Calculated properties

## AlNPr3 in Pm-3m
r2SCAN+rVV10 results
density: 6.05 g/cm³
energy above competing phases: -50 meV/atom
states at Fermi level: 0.36 per eV per atom

## B4MoOs in Pnma
DFT (r2SCAN) results
density: 9.94 g/cm³
cohesive energy: 6.79 eV/atom
states at Fermi level: 0.256 per eV per atom

## BCTi2 in C2/m
DFT (LDA) results
density: 4.79 g/cm³
energy above competing phases: 27 meV/atom
states at Fermi level: 0.29 per eV per atom

## N16Nb3Zr13 in Pm-3m
DFT (r2SCAN) results
density: 7.42 g/cm³
energy above competing phases: 57 meV/atom
cohesive energy: 7.09 eV/atom
states at Fermi level: 0.35 per eV per atom

## As16Ga14MnSi in Cm
DFT (r2SCAN) results
density: 5.15 g/cm³
energy above competing phases: 18 meV/atom
cohesive energy: 3.34 eV/atom

## Fe11Ge12Mn9 in C2/m
DFT (r2SCAN) results
density: 7.45 g/cm³
energy above competing phases: 64 meV/atom
cohesive energy: 4.04 eV/atom
states at Fermi level: 0.44 per eV per atom

## Si2Y2Zr in P4/mbm
DFT (r2SCAN) results
density: 4.83 g/cm³
energy above competing phases: 83 meV/atom
cohesive energy: 5.43 eV/atom
states at Fermi level: 0.49 per eV per atom

## Lu3NbO36Ta12 in Pm
DFT (r2SCAN) results
density: 8.84 g/cm³
energy above competing phases: 33 meV/atom
cohesive energy: 7.36 eV/atom

## WAl6 in Cmcm
DFT (r2SCAN) results
density: 4.90 g/cm³
energy above competing phases: 125 meV/atom
cohesive energy: 4.25 eV/atom
states at Fermi level: 0.36 per eV per atom

## AlGeMo in F222
DFT (r2SCAN) results
density: 7.22 g/cm³
energy above competing phases: 29 meV/atom
cohesive energy: 4.60 eV/atom
states at Fermi level: 0.55 per eV per atom

## BBiHf7O32Si7 in Pmm2
r2SCAN+rVV10 results
density: 7.09 g/cm³
energy above competing phases: 41 meV/atom
cohesive energy: 7.00 eV/atom

## MoTaTi in P3m1
DFT (r2SCAN) results
density: 10.75 g/cm³
energy above competing phases: 40 meV/atom
cohesive energy: 6.18 eV/atom
states at Fermi level: 1.02 per eV per atom

## CuO16S2Sb6 in P-1
r2SCAN+U+rVV10 results
density: 5.09 g/cm³
energy above competing phases: 14 meV/atom

## CaSb2Th in R-3m
DFT (r2SCAN) results
density: 6.47 g/cm³
energy above competing phases: -40 meV/atom
cohesive energy: 4.50 eV/atom

## AlCo2Pa in Fm-3m
DFT (r2SCAN) results
density: 9.77 g/cm³
energy above competing phases: 105 meV/atom
cohesive energy: 5.11 eV/atom
states at Fermi level: 0.37 per eV per atom

## BMo2 in P6_3/mmc
DFT (r2SCAN) results
density: 8.64 g/cm³
cohesive energy: 5.63 eV/atom
states at Fermi level: 0.675 per eV per atom
experiment: BMo2 (tetragonal, I4/mcm): density 9.31 g/cm³ (theoretical density)

## AlCr11Fe2 in P4/mmm
DFT (r2SCAN) results
density: 6.59 g/cm³
energy above competing phases: 94 meV/atom
cohesive energy: 3.62 eV/atom
states at Fermi level: 0.39 per eV per atom

## Cl4ORb6 in R-3c
DFT (r2SCAN) results
density: 3.05 g/cm³
energy above competing phases: -8 meV/atom
cohesive energy: 3.06 eV/atom

## Be4Cu9Mg8 in P1
DFT-PBEsol results
density: 4.60 g/cm³
energy above competing phases: 73 meV/atom
states at Fermi level: 0.35 per eV per atom

## Al7Co8 in I4/mmm
DFT (r2SCAN) results
density: 6.43 g/cm³
energy above competing phases: 22 meV/atom
cohesive energy: 4.68 eV/atom
states at Fermi level: 0.35 per eV per atom

## Hf6N2Po in C222_1
DFT (r2SCAN) results
density: 13.35 g/cm³
cohesive energy: 6.48 eV/atom
states at Fermi level: 0.41 per eV per atom

## C8Cs in P6_3/mmc
DFT (r2SCAN) results
density: 2.93 g/cm³
energy above competing phases: 18 meV/atom
cohesive energy: 6.91 eV/atom
states at Fermi level: 0.29 per eV per atom

## B2LaOs2 in Fddd
DFT (r2SCAN) results
density: 11.68 g/cm³
energy above competing phases: -68 meV/atom
cohesive energy: 7.03 eV/atom
states at Fermi level: 0.31 per eV per atom

## Ag8Ga7MnO8S7Se in P1
DFT (r2SCAN) results
density: 5.12 g/cm³
energy above competing phases: 120 meV/atom
cohesive energy: 3.87 eV/atom

## BaIn2PdPt in P4/nmm
DFT (r2SCAN) results
density: 9.04 g/cm³
energy above competing phases: -1 meV/atom
cohesive energy: 4.07 eV/atom
states at Fermi level: 0.57 per eV per atom

## In2N2Zr3 in P6_3/mmc
DFT (r2SCAN) results
density: 7.58 g/cm³
cohesive energy: 5.64 eV/atom
states at Fermi level: 0.371 per eV per atom

## Ga3O6Rh in Cm
DFT (r2SCAN) results
density: 6.30 g/cm³
cohesive energy: 4.88 eV/atom

## HfZrO4 in P-4m2
DFT (r2SCAN) results
density: 8.28 g/cm³
energy above competing phases: 39 meV/atom
cohesive energy: 7.65 eV/atom

## CsCu5O3 in P-3m1
r2SCAN+U+rVV10 results
density: 5.57 g/cm³
energy above competing phases: 34 meV/atom

## LiCe2Os3 in C2/m
DFT (r2SCAN) results
density: 13.11 g/cm³
energy above competing phases: 79 meV/atom
cohesive energy: 5.77 eV/atom
states at Fermi level: 1.28 per eV per atom

## Mo2O8Ta in Cm
r2SCAN+U+rVV10 results
density: 5.30 g/cm³
energy above competing phases: 63 meV/atom

## Al6Fe4Ga in I4mm
DFT (r2SCAN) results
density: 5.06 g/cm³
energy above competing phases: 99 meV/atom
cohesive energy: 4.05 eV/atom
states at Fermi level: 0.27 per eV per atom